- NbVO5 (Pnma): DFT-r2SCAN OH adsorption free energy 2.32 eV, OER overpotential 1.10 V, ΔG_O* − ΔG_OH* 2.33 eV, absolute deviation of ΔG_O − ΔG_OH from 1.6 eV 0.73 eV
- inverse spinel Fe2NiO4 (Imma, #74): r²SCAN+U OH adsorption free energy 1.69 eV, OER overpotential 0.75 V, ΔG_O* − ΔG_OH* 1.98 eV
- V4Mn3GdO12 (Im-3, #204): r²SCAN+U OH adsorption free energy -1.50 eV
- VMnO4 (Imma, #74): r²SCAN+U OH adsorption free energy 1.50 eV, OER overpotential 0.95 V, ΔG_O* − ΔG_OH* 2.18 eV
- Sr3Fe2Se6O18 (R-3c, #167): r²SCAN+U OH adsorption free energy 1.82 eV, OER overpotential 1.06 V, ΔG_O* − ΔG_OH* 2.29 eV, absolute deviation of ΔG_O − ΔG_OH from 1.6 eV 0.69 eV
- ferberite (WFeO4): r²SCAN+U OH adsorption free energy 0.78 eV, OER overpotential 1.24 V, ΔG_O* − ΔG_OH* 2.47 eV, absolute deviation of ΔG_O − ΔG_OH from 1.6 eV 0.87 eV
- DyVO3 (Pnma): r²SCAN+U OH adsorption free energy -1.29 eV, OER overpotential 1.68 V, ΔG_O* − ΔG_OH* 0.56 eV, absolute deviation of ΔG_O − ΔG_OH from 1.6 eV 1.04 eV
- NiSn(BO3)2 (R-3): r²SCAN+U OH adsorption free energy 2.07 eV, OER overpotential 0.92 V, ΔG_O* − ΔG_OH* 2.15 eV, absolute deviation of ΔG_O − ΔG_OH from 1.6 eV 0.55 eV
- V6Fe4Mg3O24 (P-1, #2): r²SCAN+U OH adsorption free energy 2.52 eV, OER overpotential 1.29 V, ΔG_O* − ΔG_OH* 2.26 eV
- VY3O6 (R-3, #148): r²SCAN+U OH adsorption free energy -0.52 eV
- Ti2Si2O7 (C2/m): r²SCAN+U OH adsorption free energy -0.29 eV, OER overpotential 1.40 V, ΔG_O* − ΔG_OH* 0.66 eV
- MoFeLaCaO6 (Pc, #7): r²SCAN+U OH adsorption free energy -0.66 eV, OER overpotential 1.50 V, ΔG_O* − ΔG_OH* 1.14 eV